With SCAN, we obtain for Bi4P3Cl3 (space group Cm) an electronic DOS in a window of about ±0.2 eV centered on the Fermi energy of 0.248 states/eV per atom. Calculations on Cu3Sn (space group #164) (under 2 GPa) with PBE yield an electronic DOS in a window of about ±0.2 eV centered on the Fermi energy of 0.337 states/eV per atom.